Simulation summary

## bare β-Si3N4(0001), Cl atom (in Cl3Si; bonded to Si; one of 3 alike) of the adsorbed product of the step SiCl3* → SiCl2* + Cl* (earlier: Si2Cl6 dissociates at its bond to SiCl3; SiCl3 = trichlorosilyl), coverage 0.67 per nm²
r²SCAN+rVV10 results
remark: the surface is metastable, as it has a lower form; the product may have lower forms
bond length d(Cl-Si): 2.03 Å
z − z(top heavy atom of the adsorbate-free surface): 2.2 Å

## (OH + H)/AlN(10-10) (one Al-OH bond per top Al, one N-H bond per top N), Cl atom (bonded to Si; accepting an H bond from N; one of 2 alike) of intact adsorbed SiH2Cl2, coverage 1.08 per nm²
r²SCAN+rVV10 results
remark: the surface is metastable, as it has a lower form
bond length d(Cl-Si): 2.26 Å
accepted H-bond length (H···acceptor, N donor): 2.48 Å
z − z(top heavy atom of the adsorbate-free surface): 1.6 Å